DFT results

clean Cu(111) vs. amorphous SiO$_2$ with 4.1 OH/nm², initial uptake of MoCl5 after the inhibitor acetylacetone (enol) (100 Pa; a full layer wherever it stays), gas-phase precursor at a pressure of 10 Pa by transition-state theory on rev-vdW-DF2//r2SCAN+rVV10 (no better than guessing on published processes) (remark: this method missed its lab check on sticking probabilities; first steps on ideal surfaces, not a film's selectivity; one patch of a glass that a learned potential made; the slab has a lower form; this approach missed its lab check on selectivity; uptake on Cu(111) may be too high; uptake on SiO2 may be too low) -> log10[uptake rate on Cu(111) / uptake rate on SiO$_2$] at 250 °C 2.0, log10[uptake rate on Cu(111) / uptake rate on SiO$_2$] at 400 °C 2.5, log10[uptake rate on Cu(111) / uptake rate on SiO$_2$] at 550 °C 1.9